Simulation summary

According to DFT (PBEsol), Cu7InO4 in P2/m (P = 2 GPa) has a maximum first-shell bond length around oxygen of 1.857 Å and a volume strain εV of -2.576 %.

At the DFT (PBE) level, theta-Al2O3 (+3% (001) biaxial strain) shows a maximum first-shell bond length around oxygen of 2.065 Å and a strain perpendicular to the (001) plane of -1.290 %.

At the DFT (PBE) level, ordered W0.75Mo0.25O3 in Pmm2 shows a maximum first-shell bond length around oxygen of 1.914 Å.

According to DFT (PBE), ordered W0.5Mo0.5O3 in Amm2 (P = 4.5 GPa) has a maximum first-shell bond length around oxygen of 1.896 Å and a volume strain εV of -3.424 %.

According to rev-vdW-DF2, Ni3GeO4 in Cm (uniaxial strain ∥ [001]: +1%) has a maximum first-shell bond length around oxygen of 2.316 Å and a mean transverse strain ε_trans of -0.316 %.

According to DFT (PBEsol), ordered Hf0.25Ti0.75O2 in C222 (P = 16 GPa) has a maximum first-shell bond length around oxygen of 2.063 Å and a volume strain εV of -7.656 %.

According to DFT (PBE), NaFeO2 in C2/m (+0.75% biaxial strain in the (001) plane) has a maximum first-shell bond length around oxygen of 2.116 Å and a strain perpendicular to the (001) plane of -0.398 %.

At the DFT (PBE) level, ordered Ge0.75Si0.25O2 in Cmmm (+0.5% (100) biaxial strain) shows a maximum first-shell bond length around oxygen of 1.963 Å and a strain perpendicular to the (100) plane of -0.163 %.

At the DFT (PBEsol) level, FeCaSi2O6 in C2/c (+2% (100) biaxial strain) shows a maximum first-shell bond length around oxygen of 1.697 Å and a strain perpendicular to the (100) plane of -1.446 %.

At the DFT (PBEsol) level, NaNO2 in Imm2 (-2.4% (100) biaxial strain) shows a maximum first-shell bond length around oxygen of 1.266 Å and a strain perpendicular to the (100) plane of 2.639 %.

According to DFT (r2SCAN), NbPb2ScO6 in Amm2 (-1.5% (001) biaxial strain) has a maximum first-shell bond length around oxygen of 2.401 Å and a strain perpendicular to the (001) plane of 1.196 %.

At the DFT (PBEsol) level, VNb2HfO8 in Cmmm (uniaxial strain ∥ [001]: +0.8%) shows a maximum first-shell bond length around oxygen of 2.072 Å and a mean transverse strain ε_trans of -0.263 %.